| Compound | Case | Theory | Remark | Zr-91 spin-dipolar hyperfine constant A_dip (A∥ = A_iso + 2A_dip) [MHz] |
|---|---|---|---|---|
| monoclinic ZrO₂ | hydrogen-hydrogen pair (Hᵢ–Hᵢ), charge -1, spin 1/2, about C1 symmetry, nucleus: Zr with 7 O at 2.05 to 2.28 Å, 5.72 Å from the atom with the most spin | PBEsol on HSE06 geometries | hardly checked against measurements for such a metal; this charge is never the stable one; the orbital term is left out, and may be large; the isotropic part lacks core polarization | 0.44 |